First-principles data

compound; symmetry; theory; remark; lowest optical phonon at the zone centre (negative if imaginary) [cm⁻¹]
Au2AgZn; P4/mmm; SevenNet-l3i5 (machine-learned potential); -; 44.37
AuPbSeF; P4/nmm; PET-MAD-S 1.6 (machine-learned potential); -; -69.68
UMn2Sn2; I4/mmm; PET-OMat-S (machine-learned potential); "not the ground state; doubtful: it relaxed to a cell whose proportions differ from the given one's by over 8%"; 46.08
Ge6SSeTe4; Cm; MACE-MPA-0 (machine-learned potential); -; 24.53
CaZnO2; Pmmn; rigid-ion Morse (force field); -; -142.9
Sb2AsTe; R-3m; PBEsol; -; 53.18
TiSiO4; F-43m; rigid-ion Morse (force field); -; 80.54
CsHfCl3; P63/mmc; MACE-MPA-0 (machine-learned potential); -; 14.92